crystal, symmetry, case, theory, paramagnetic Curie temperature θ_p from linear-response theory [K]
TbFe3B2, "P6/mmm, hexagonal", transition: Néel, r²SCAN linear response, 799